DFT results

| Formula | Symmetry | Theory | Result |
|---|---|---|---|
| indium gallium telluride (InGaTe₂) | P-3m1, trigonal | r2SCAN+rVV10 | calculated band gap Eg 0.49 eV |
| SiSn | F-43m, cubic | vdW-DF-cx | volume per atom 27.4 Å³ per atom |